With PBE0-D3(BJ)//ωB97X-D3(BJ), we obtain for the prereaction complex for the ligand exchange TaCl<sub>5</sub>(g) + Al(C<sub>2</sub>H<sub>5</sub>)<sub>3</sub>(g) → Ta(C<sub>2</sub>H<sub>5</sub>)Cl<sub>4</sub>(g) + Al(C<sub>2</sub>H<sub>5</sub>)<sub>2</sub>Cl(g) (singlet state) (remark: not checked against measurements) a ΔH(298 K) relative to separated reactants of -42.8 kJ mol⁻¹.

Calculations on the reactant complex of the gas-phase ligand exchange Nb((CH3)3CN)(N(CH3)2)3 + AlH3 → NbH((CH3)3CN)(N(CH3)2)2 + AlH2(N(CH3)2) (singlet) with r2SCAN-D4//ωB97X-D3(BJ) (remark: not checked against measurements) yield a ΔH(298 K) relative to separated reactants of -166.2 kJ mol⁻¹.

With r2SCAN-D4//ωB97X-D3(BJ), we obtain for the complex of W(SiH3)Br4 with SiH3Br resulting from gas-phase silyl group transfer between WBr5 and Si2H6 (doublet state) (remark: not checked against measurements; strong spin-orbit coupling is left out) a ΔH(298 K) relative to separated reactants of -21.9 kJ mol⁻¹.

With PW6B95-D3(BJ)//ωB97X-D3(BJ), we obtain for the prereaction complex for the ligand exchange MoOCl<sub>3</sub>(g) + BH<sub>3</sub>(g) → MoH(O)Cl<sub>2</sub>(g) + BH<sub>2</sub>Cl(g) (spin multiplicity 2) (remark: not checked against measurements) a ΔH(298 K) relative to separated reactants of -84.0 kJ mol⁻¹.

Calculations on the reactant complex for gas-phase abstraction from Al(CH<sub>3</sub>)<sub>2</sub>Cl by atomic chlorine to give Al(CH<sub>2</sub>)(CH<sub>3</sub>)Cl and HCl (spin multiplicity 2) with PW6B95-D3(BJ)//ωB97X-D3(BJ) (remark: not checked against measurements) yield a ΔH(298 K) relative to separated reactants of -190.6 kJ mol⁻¹.

With ωB97M-V//ωB97X-D3(BJ), we obtain for an intermediate species in the gas-phase formation of MoO<sub>2</sub>(SiH<sub>2</sub>Br)Br from MoO<sub>2</sub>Br<sub>2</sub> and SiH<sub>2</sub> via insertion (singlet, both breaking and forming bonds present) (remark: not checked against measurements) a ΔH(298 K) relative to separated reactants of -185.2 kJ mol⁻¹.

With r2SCAN-D4//ωB97X-D3(BJ), we obtain for the complex of Ir(C2H5)Cl2 with Zn(C2H5)Cl formed when IrCl3 and Zn(C2H5)2 exchange ligands in the gas phase (triplet state) (remark: not checked against measurements; strong spin-orbit coupling is left out) a ΔH(298 K) relative to separated reactants of -251.3 kJ mol⁻¹.

Calculations on the reactant complex of the gas-phase abstraction Ru(EtCp)(dmpd) + H → Ru(CH3C(CH2)CHC(CH2)CH2)(EtCp) + H2 (doublet; dmpd: 2,4-dimethylpentadienyl) with ωB97M-V//ωB97X-D3(BJ) (remark: not checked against measurements) yield a ΔH(298 K) relative to separated reactants of -79.5 kJ mol⁻¹.

With PW6B95-D3(BJ)//ωB97X-D3(BJ), we obtain for the reactant complex of the gas-phase reaction MoOF4 + HOSiH2OSiH2OH → MoO(OSiH2OSiH2OH)F3 + HF (singlet; path: proton relay through the neighboring OH; second reactant: a molecular model of a pair of neighbouring silanols; surface modeled: silica) (remark: not checked against measurements) a ΔH(298 K) relative to separated reactants of -76.8 kJ mol⁻¹.

With ωB97M-V//ωB97X-D3(BJ), we obtain for the pre-reactive complex in the gas-phase insertion reaction of MoCl<sub>4</sub> with SiF<sub>2</sub> to give Mo(SiClF<sub>2</sub>)Cl<sub>3</sub> (triplet state) (remark: not checked against measurements) a ΔH(298 K) relative to separated reactants of -28.1 kJ mol⁻¹.

With ωB97M-V//ωB97X-D3(BJ), we obtain for the reactant complex of the gas-phase reaction Al(CH3)3 + Si(O)(OSiH3)2 → Al(OSi(CH3)(OSiH3)2)(CH3)2 (singlet; second reactant: a molecular model of a silanone, which is an Si=O; surface modeled: silica) (remark: not checked against measurements) a ΔH(298 K) relative to separated reactants of -27.9 kJ mol⁻¹.

Calculations on the reactant complex of the gas-phase protolysis MoO2Cl2 + (CH3)3CNH2 → MoO2((CH3)3CNH)Cl + HCl (singlet state) with r2SCAN-D4//ωB97X-D3(BJ) (remark: not checked against measurements) yield a ΔH(298 K) relative to separated reactants of -80.6 kJ mol⁻¹.

With PBE0-D3(BJ)//ωB97X-D3(BJ), we obtain for an intermediate of the gas-phase reaction Ru(C2H5)Cp(CO)2 + SiCl(OSiH3)3 → RuCpCl(CO)2 + Si(OSiH3)3(CH2CH3) (singlet, whose only reacting bonds are the old Ru-C and the new Si-C; second reactant: a molecular model of a chloride; surface modeled: silica) (remark: not checked against measurements) a ΔH(298 K) relative to separated reactants of 115.0 kJ mol⁻¹.

With r2SCAN-D4//ωB97X-D3(BJ), we obtain for the reactant complex of the gas-phase protolysis Ru(C2H5)Cp(CO)2 + HCOOH → Ru(C2H5)(HCOO)(CO)2 + CpH (singlet) (remark: not checked against measurements) a ΔH(298 K) relative to separated reactants of -24.2 kJ mol⁻¹.

With PBE0-D3(BJ)//ωB97X-D3(BJ), we obtain for the product complex of the gas-phase protolysis Ir(acac)(CO)2 + HI → IrI(CO)2 + Hacac (singlet; Hacac: acetylacetone (enol), acac: acetylacetonate) (remark: not checked against measurements) a ΔH(298 K) relative to separated reactants of -72.1 kJ mol⁻¹.

With PBE0-D3(BJ)//ωB97X-D3(BJ), we obtain for the reactant-side complex (gas-phase ligand exchange, AlCl3 + SiH2I2 → AlCl2I + SiH2ClI) (singlet state) (remark: not checked against measurements) a ΔH(298 K) relative to separated reactants of -50.3 kJ mol⁻¹.

With ωB97M-V//ωB97X-D3(BJ), we obtain for the reactant complex of the gas-phase ligand exchange Ir(acac)(CO)2 + AlCl3 → IrCl(CO)2 + Al(acac)Cl2 (singlet; acac: acetylacetonate) (remark: not checked against measurements) a ΔH(298 K) relative to separated reactants of -112.7 kJ mol⁻¹.

Calculations on the product complex of the gas-phase reaction Si(CH3)3(N(CH3)2) + Si(OH)3(Si(OH)3) → Si(CH3)3(Si(OH)3) + Si(OH)3(N(CH3)2) (singlet; second reactant: a molecular model of an oxygen vacancy, which is an Si-Si bond; surface modeled: silica) with r2SCAN-D4//ωB97X-D3(BJ) (remark: not checked against measurements) yield a ΔH(298 K) relative to separated reactants of -76.9 kJ mol⁻¹.

Calculations on an intermediate of the gas-phase ligand exchange Ir(EtCp)(chd) + AlCl3 → Ir(chd)Cl + Al(EtCp)Cl2 (singlet, with both the old and the new bonds; chd: 1,3-cyclohexadiene) with PW6B95-D3(BJ)//ωB97X-D3(BJ) (remark: not checked against measurements) yield a ΔH(298 K) relative to separated reactants of -9.8 kJ mol⁻¹.

With r2SCAN-D4//ωB97X-D3(BJ), we obtain for the entrance-channel complex of the gas-phase MoCl<sub>5</sub> + SiCl<sub>3</sub> → MoCl<sub>4</sub> + SiCl<sub>4</sub> abstraction (triplet state) (remark: not checked against measurements) a ΔH(298 K) relative to separated reactants of -10.4 kJ mol⁻¹.

Calculations on the reactant complex of the gas-phase abstraction Ni(dmap)2 + H → Ni(CH3N(CH3)CHCH(CH3)O)(dmap) + H2 (doublet; dmap: 1-dimethylamino-2-propoxide) with r2SCAN-D4//ωB97X-D3(BJ) (remark: not checked against measurements) yield a ΔH(298 K) relative to separated reactants of -114.8 kJ mol⁻¹.

With PW6B95-D3(BJ)//ωB97X-D3(BJ), we obtain for the reactant complex of the gas-phase ligand exchange Ni(CH2CHCH2)Cp + AlH3 → NiHCp + AlH2(CH2CHCH2) (singlet state) (remark: not checked against measurements) a ΔH(298 K) relative to separated reactants of -82.2 kJ mol⁻¹.

Calculations on the pre-reactive complex of MoO<sub>2</sub>Br<sub>2</sub> and HCHO in their gas-phase addition to form Mo(HCOO)(OH)Br<sub>2</sub> (singlet state) with r2SCAN-D4//ωB97X-D3(BJ) (remark: not checked against measurements) yield a ΔH(298 K) relative to separated reactants of -30.0 kJ mol⁻¹.

With PBE0-D3(BJ)//ωB97X-D3(BJ), we obtain for the prereaction complex for the ligand exchange RhCl(CO)<sub>2</sub>(g) + Si<sub>2</sub>H<sub>6</sub>(g) → RhH(CO)<sub>2</sub>(g) + SiH<sub>3</sub>SiH<sub>2</sub>Cl(g) (singlet state) (remark: not checked against measurements) a ΔH(298 K) relative to separated reactants of -91.9 kJ mol⁻¹.